[r2SCAN+rVV10] LiPtBi (P63/mmc), (11-24) surface: vacuum work function = 4.06 eV